DFT results

Q: What does PBEsol give for rhombohedral cobalt metastannate (space group No. 148)?
A: The electronic DOS in a window of about ±0.4 eV centered on the Fermi energy is 0.593 states/eV per atom, the electron spin polarization in an energy window around EF is -98.28 % and the maximum spin magnetic moment on a single atom is 2.537 μ_B.

Task: estimate the HSE06 result for the (001) surface of rhombohedral NiGaO3 (space group No. 148) (film thickness 8.8 Å).
Answer: IP 6.70 eV

Task: estimate the PBEsol result for the (10-11) surface of trigonal Ti6NO (space group No. 163) (film thickness 8.0 Å).
Answer: electronic DOS in a window of about ±0.2 eV centered on the Fermi energy 1.012 states/eV per atom

Q: What does r2SCAN give for the (010) surface of orthorhombic V2FePt3 (space group No. 65) (film thickness 22.6 Å) (remark: not the ground state; doubtful)?
A: The net magnetic moment μ is 0.64 Bohr magnetons per atom.

Q: What does AM05 give for the (100) surface of tetragonal Co2Zn2Ga (space group No. 127) (film thickness 5.9 Å) (remark: doubtful: it includes the strain energy of another functional's geometry)?
A: The specific surface energy is 2.27 J/m².

Q: What does r2SCAN give for As substituting for Te in Cu2Al2S3Te (space group C2) (1 in 4)?
A: The net spin magnetic moment per cell is 0.938 μ_B and the maximum spin magnetic moment on a single atom is 0.167 μ_B.

Task: estimate the PBEsol result for a Cd-for-Mg substitution (Cd_Mg) in orthorhombic Sr4Mg3 (space group No. 65) (substitution level 1/12).
Answer: ΔE_sub -0.29 eV

Task: estimate the r2SCAN result for orthorhombic dicalcium cuprate (space group No. 71).
Answer: electronic DOS in a window of about ±0.2 eV centered on the Fermi energy 0.115 states/eV per atom

Q: What does MS-PBEl give for hexagonal Sc2TeSe (space group No. 187)?
A: The electronic DOS in a window of about ±0.4 eV centered on the Fermi energy is 0.681 states/eV per atom.

Task: estimate the r2SCAN result for a W-for-Cd substitution (W_Cd) in stannite Cu2CdSiTe4 (substitution level 1/4).
Answer: unit-cell parameter a 6.125 angstrom, unit cell dimension c 11.86 angstrom, mean dopant–neighbour distance over the 4 closest atoms 2.627 angstrom and ΔV_atom/V_atom -0.643 %

Task: estimate the PBEsol result for triclinic BaScTe3 (space group No. 2).
Answer: unit-cell parameter a 6.003 angstrom, unit-cell edge length b 7.858 angstrom and unit cell dimension c 8.379 angstrom

Q: What does HISS give for monoclinic Cd5S2Se2Te (space group No. 8)?
A: The computed Eg^dir is 1.571 eV and the hole effective mass (harmonic mean over directions) is 0.371 m_0.